At the r2SCAN on r2SCAN+rVV10 geometries level, a surface Ge atom (bonded to 2 Ge, and to O of the adsorbate; 0.2 Å above the adsorbate-free surface's top heavy atom) beside adsorbed atomic O on bare Ge(100), with buckled dimers (p(2×2)) (coverage 0.78 per nm²) (remark: a bond of the surface opens) shows a Bader charge of Ge (ground state) of 0.68 e and a Bader charge of Ge (with the core hole, counting its charge) of 0.64 e.